Computed values

When W at the Ta position in double perovskite Ba<sub>2</sub>LuTaO<sub>6</sub> (1 in every 4 substituted) is calculated with GGA-PBEsol (remark: doubtful), the total spin magnetic moment of the cell is 0.333 μ_B and the largest single-site spin moment (m<sub>max</sub>) is 0.142 μ_B.
When a neutral Ga self-interstitial in TiMnGaC (P6<sub>3</sub>mc) (supercell size: 32 atoms) is calculated with GGA-PBEsol (remark: doubtful), the total spin magnetic moment of the cell is 7.504 μ_B.
When Sc at the Cd position in rock salt CdS (Fm-3m) (1 in every 16 substituted) is calculated with GGA-PBEsol (remark: doubtful), the total spin magnetic moment of the cell is 0.467 μ_B and the largest single-site spin moment (m<sub>max</sub>) is 0.019 μ_B.
We ran r2SCAN+rVV10 on Sb at the Ti position in beta-Al<sub>2</sub>TiO<sub>5</sub> (1 in every 6 substituted) and found that its total spin magnetic moment of the cell is 1 μ_B and its largest single-site spin moment (m<sub>max</sub>) is 0.146 μ_B.
We ran PBE0 on Rh substituting for Ge in ilmenite-type ZnGeO3 (R-3) (1 in 8) and found that its total spin magnetic moment of the cell is 1 μ_B.
We ran GGA-PBEsol on Cr at the Ge position in kesterite Cu<sub>2</sub>ZnGeTe<sub>4</sub> (1 in every 4 substituted) and found that its total spin magnetic moment of the cell is 2.005 μ_B and its largest single-site spin moment (m<sub>max</sub>) is 2.696 μ_B.
We ran r²SCAN on a neutral F vacancy (site 5 of 6) in BaVSnF<sub>6</sub> (P1) (supercell size: 27 atoms) and found that its total spin magnetic moment of the cell is 8 μ_B and its largest single-site spin moment (m<sub>max</sub>) is 2.391 μ_B.
When a neutral Al vacancy (next to 1 As and 3 P) in Ga<sub>2</sub>AlPAs<sub>2</sub> (P3m1) (supercell size: 48 atoms) is calculated with GGA-PBEsol (remark: doubtful: the moment doesn't fit the electron count, so bands are partly filled on this k-mesh), the total spin magnetic moment of the cell is 0.508 μ_B and the largest single-site spin moment (m<sub>max</sub>) is 0.075 μ_B.
We ran GGA-PBEsol on Zn substituting for Al in WAlO4 (C2/m) (16.7% Zn) and found that its total spin magnetic moment of the cell is 1 μ_B and its largest single-site spin moment (m<sub>max</sub>) is 0.226 μ_B.
When Bi at the Ge position in Ga<sub>2</sub>Ge<sub>2</sub>O<sub>7</sub> (P2<sub>1</sub>/c) (1 in every 8 substituted) is calculated with r2SCAN+rVV10, the total spin magnetic moment of the cell is 1 μ_B and the largest single-site spin moment (m<sub>max</sub>) is 0.261 μ_B.
We ran LDA+U on N substituting for O (4-fold site) in Ba3Fe2O5Br2 (I213) (1 in 10) (remark: not the ground state) and found that its total spin magnetic moment of the cell is 19 μ_B and its largest single-site spin moment (m<sub>max</sub>) is 4.252 μ_B.
When a neutral In vacancy (site 3 of 5) in In<sub>5</sub>GaP<sub>4</sub>Sb<sub>2</sub> (P3m1) (supercell size: 36 atoms) is calculated with HSE (remark: doubtful), the total spin magnetic moment of the cell is 0.487 μ_B and the largest single-site spin moment (m<sub>max</sub>) is 0.034 μ_B.
When Pb substituting for Na in CsKNa2Te2 (C2/m) (1 in 8) is calculated with LDA, the total spin magnetic moment of the cell is 1 μ_B and the largest single-site spin moment (m<sub>max</sub>) is 0.178 μ_B.
When a neutral Fr vacancy in FrRb<sub>2</sub>Ag<sub>3</sub>Sb<sub>2</sub> (R-3m) (supercell size: 32 atoms) is calculated with revPBE0 (remark: doubtful), the total spin magnetic moment of the cell is 1 μ_B.
When a neutral F interstitial in Mg2Zn2S3Te (P3m1) (32-atom cell) is calculated with GGA-PBEsol (remark: doubtful: the moment doesn't fit the electron count, so bands are partly filled on this k-mesh), the total spin magnetic moment of the cell is 0.556 μ_B and the largest single-site spin moment (m<sub>max</sub>) is 0.079 μ_B.
When a neutral Co vacancy (next to 5 Fe and 3 Ge) in Fe2Co3Ge (P-3m1) (36-atom cell) is calculated with r²SCAN, the total spin magnetic moment of the cell is 62.99 μ_B and the largest single-site spin moment (m<sub>max</sub>) is 3.175 μ_B.
When a neutral Pb vacancy in La2PbCl2 (P-3m1) (30-atom cell) is calculated with r2SCAN+rVV10 (remark: doubtful), the total spin magnetic moment of the cell is 0.221 μ_B and the largest single-site spin moment (m<sub>max</sub>) is 0.017 μ_B.
When Sb substituting for S in BaLa2S4 (I-42d) (1 in 16) is calculated with GGA-PBEsol (remark: doubtful), the total spin magnetic moment of the cell is 0.107 μ_B and the largest single-site spin moment (m<sub>max</sub>) is 0.033 μ_B.
We ran r²SCAN on Bi at the Cd position (next to 4 Se) in MgCd<sub>4</sub>S<sub>3</sub>Se<sub>2</sub> (Cm) (1 in every 12 substituted) and found that its total spin magnetic moment of the cell is 1 μ_B and its largest single-site spin moment (m<sub>max</sub>) is 0.324 μ_B.
When Ga at the Cd position (site 3 of 3) in Cd<sub>3</sub>Zn<sub>2</sub>Te<sub>5</sub> (Cm) (1 in every 9 substituted) is calculated with GGA-PBEsol (remark: doubtful), the total spin magnetic moment of the cell is 0.241 μ_B and the largest single-site spin moment (m<sub>max</sub>) is 0.052 μ_B.
When a neutral S vacancy in K<sub>3</sub>NaS<sub>2</sub>O<sub>8</sub> (P-3m1) (supercell size: 28 atoms) is calculated with SCAN, the total spin magnetic moment of the cell is 6 μ_B and the largest single-site spin moment (m<sub>max</sub>) is 1.420 μ_B.
We ran rev-vdW-DF2 on a neutral Sb-on-Co antisite defect (7-fold site) in Nb<sub>4</sub>Co<sub>5</sub>Sb<sub>5</sub> (I-4) (supercell size: 28 atoms) (remark: doubtful: the moment doesn't fit the electron count, so bands are partly filled on this k-mesh) and found that its total spin magnetic moment of the cell is 0.738 μ_B and its largest single-site spin moment (m<sub>max</sub>) is 0.173 μ_B.
We ran PBEsol+D4 on As at the S position in Be<sub>2</sub>SSe (P-4m2) (25% As doping) (remark: doubtful) and found that its total spin magnetic moment of the cell is 0.000 μ_B and its largest single-site spin moment (m<sub>max</sub>) is 0.000 μ_B.
We ran BEEF-vdW on a neutral At self-interstitial in BaH<sub>2</sub>At (Cm) (supercell size: 32 atoms) (remark: doubtful: the cell, or its vacuum, may be too small for this result) and found that its total spin magnetic moment of the cell is 0.333 μ_B and its largest single-site spin moment (m<sub>max</sub>) is 0.112 μ_B.